DFT results

DFT (r2SCAN) predicts that the S<sub>P</sub> defect (next to 4 Ga) in AsGa<sub>4</sub>In<sub>2</sub>P<sub>5</sub> in R3, #146 (substitution level 1/10) has a ΔE<sub>sub</sub> of 0.70 eV.

DFT (r2SCAN) gives S substituting for Se (site 3 of 6) in Hf2Se3 in Cc (1 in 24) a ΔE<sub>sub</sub> of -0.65 eV.

DFT (r2SCAN) predicts that the Ni<sub>Pd</sub> defect (site 1 of 3) in CuPd<sub>3</sub>Se<sub>6</sub> in R3, #146 (substitution level 1/12) has a ΔE<sub>sub</sub> of 0.07 eV.

hybrid DFT (HSE06) predicts that the Cd<sub>Mg</sub> defect in MgRhZn in I4mm, #107 (substitution level 1/9) (remark: doubtful: it includes the strain energy of another functional's geometry) has a ΔE<sub>sub</sub> of 0.47 eV.

DFT-PBEsol predicts that O substituting for N (site 2 of 4) in TaNb7N4 in P3m1 (1 in 16) has a ΔE<sub>sub</sub> of -0.21 eV.

N12 predicts that the Ru<sub>Ta</sub> defect in Ba<sub>2</sub>BiO<sub>6</sub>Ta in C2/m, #12 (substitution level 1/4) (remark: doubtful: it includes the strain energy of another functional's geometry) has a ΔE<sub>sub</sub> of 7.32 eV.

DFT-PBEsol predicts that the Zn<sub>Ga</sub> defect (next to 3 As and 1 P) in Al<sub>3</sub>As<sub>5</sub>Ga<sub>3</sub>P in Pmm2, #25 (substitution level 1/6) has a ΔE<sub>sub</sub> of 0.86 eV.

DFT (r2SCAN) predicts that the Rh<sub>Si</sub> defect in FeSi-type cobalt monosilicide (substitution level 1/16) has a ΔE<sub>sub</sub> of 2.46 eV.

MACE-MPA-0 (machine-learned potential) gives Si substituting for Sn in SnGe5 in P21/m (1 in 8) a ΔE<sub>sub</sub> of -0.06 eV.

SG4 gives the Bi<sub>Te</sub> defect in ordered GaTe<sub>0.25</sub>S<sub>0.75</sub> in P3m1, #156 (substitution level 1/4) (remark: doubtful: it includes the strain energy of another functional's geometry) a ΔE<sub>sub</sub> of 0.69 eV.

hybrid DFT (HSE06) gives the Sb<sub>Ru</sub> defect in ruthenium monoboride in P-6m2, #187 (substitution level 1/18) a ΔE<sub>sub</sub> of 5.26 eV.

rev-vdW-DF2 predicts that the Ag<sub>V</sub> defect (12-fold site) in S<sub>4</sub>V<sub>5</sub> in I4/m, #87 (substitution level 1/15) (remark: doubtful: it includes the strain energy of another functional's geometry) has a ΔE<sub>sub</sub> of 3.20 eV.

DFT-PBEsol predicts that the Mo<sub>Ti</sub> defect in Se<sub>4</sub>Ti<sub>3</sub> in P6<sub>3</sub>/m, #176 (substitution level 1/12) has a ΔE<sub>sub</sub> of 1.93 eV.

DFT-PBEsol gives Ti substituting for Mn (12-fold site) in Mn23C6 in Fm-3m (1 in 23) (remark: doubtful) a ΔE<sub>sub</sub> of -0.18 eV.

rev-vdW-DF2 predicts that the Cl<sub>Te</sub> defect in ordered MoSe<sub>1.5</sub>Te<sub>0.5</sub> in P-6m2, #187 (substitution level 1/6) has a ΔE<sub>sub</sub> of -0.38 eV.

DFT (r2SCAN) gives the Ni<sub>Cr</sub> defect in Cr<sub>3</sub>Cu<sub>2</sub>S<sub>8</sub>Ta in R-3m, #166 (substitution level 1/6) (remark: not the ground state) a ΔE<sub>sub</sub> of 2.02 eV.

DFT-PBEsol predicts that the Al<sub>Fe</sub> defect in alpha-elemental iron (substitution level 1/32) has a ΔE<sub>sub</sub> of -0.77 eV.

DFT-PBEsol predicts that the P<sub>O</sub> defect in cubic CuO<sub>4</sub>Rh<sub>2</sub> (substitution level 1/16) (remark: doubtful) has a ΔE<sub>sub</sub> of 1.41 eV.

r²SCAN+SOC predicts that the Mo<sub>W</sub> defect in CuNb<sub>4</sub>RuW<sub>2</sub> in R-3m, #166 (substitution level 1/8) (remark: doubtful: it includes the strain energy of another functional's geometry) has a ΔE<sub>sub</sub> of -0.32 eV.

DFT (r2SCAN) gives the Ta<sub>Ti</sub> defect in Co<sub>2</sub>PdSb<sub>4</sub>Ti<sub>8</sub> in C2, #5 (substitution level 1/16) a ΔE<sub>sub</sub> of 0.66 eV.

PET-OMat-S (machine-learned potential) predicts that the S<sub>As</sub> defect (site 2 of 6) in As<sub>6</sub>GaIn<sub>6</sub>P in Cm, #8 (substitution level 1/18) has a ΔE<sub>sub</sub> of -0.46 eV.

DFT (r2SCAN) gives the B<sub>C</sub> defect in AlCSc<sub>2</sub>Zr in P4/mmm, #123 (substitution level 1/6) a ΔE<sub>sub</sub> of 1.44 eV.

DFT (r2SCAN) gives the Li<sub>Cu</sub> defect in CuSc<sub>3</sub> in Pnma, #62 (substitution level 1/8) a ΔE<sub>sub</sub> of 1.32 eV.

DFT-PBEsol predicts that the Nb<sub>Sc</sub> defect in CaScSn<sub>6</sub> in P4/mmm, #123 (substitution level 1/4) has a ΔE<sub>sub</sub> of 2.46 eV.

vdW-DF-cx predicts that the C<sub>N</sub> defect (site 1 of 2) in calcium silicon nitride in Pna2<sub>1</sub>, #33 (substitution level 1/16) (remark: doubtful: it includes the strain energy of another functional's geometry) has a ΔE<sub>sub</sub> of 4.30 eV.

DFT-PBEsol predicts that the Ga<sub>Ge</sub> defect (site 4 of 9) in Ge<sub>9</sub>Si<sub>2</sub>Sn in Cm, #8 (substitution level 1/27) has a ΔE<sub>sub</sub> of 0.14 eV.

r²SCAN+SOC gives the N<sub>C</sub> defect in CIn<sub>2</sub>Y<sub>6</sub> in Fm-3m, #225 (substitution level 1/4) (remark: doubtful: it includes the strain energy of another functional's geometry) a ΔE<sub>sub</sub> of -1.91 eV.

hybrid DFT (HSE06) gives Ge substituting for Tl in Tl2Pt2O7 in Fd-3m (1 in 8) (remark: doubtful: it includes the strain energy of another functional's geometry) a ΔE<sub>sub</sub> of -0.25 eV.

DFT-PBEsol gives the In<sub>Al</sub> defect (site 3 of 4) in Al<sub>4</sub>As<sub>2</sub>Ga<sub>3</sub>Sb<sub>5</sub> in P1, #1 (substitution level 1/8) a ΔE<sub>sub</sub> of 0.27 eV.

hybrid DFT (HSE06) predicts that P substituting for Se in BaAg2SnS2Se2 in C2 (1 in 8) (remark: doubtful: it includes the strain energy of another functional's geometry) has a ΔE<sub>sub</sub> of 2.03 eV.

hybrid DFT (HSE06) predicts that Rh substituting for Ti in baddeleyite-type TiO2 in P21/c (1 in 8) (remark: doubtful: it includes the strain energy of another functional's geometry) has a ΔE<sub>sub</sub> of 8.26 eV.

MACE-MPA-0 (machine-learned potential) predicts that Ti substituting for V (site 1 of 2) in Ta2NbV2N5 in P3m1 (1 in 8) has a ΔE<sub>sub</sub> of -1.36 eV.